Within r²SCAN, gallium incorporated on the titanium sublattice (GaTi) in anatase (titanium dioxide) (remark: this charge state isn't settled) is found to have a Ga site-projected magnetic moment inside the PAW augmentation sphere, defect charge +2 of -0.01 Bohr magnetons.